DFT results

Pb5SSe2Te2(010) slab [I4mm], 9.3 Å film / r2SCAN+SOC (remark: doubtful: it includes the strain energy of another functional's geometry) / surface energy: 0.20 J/m²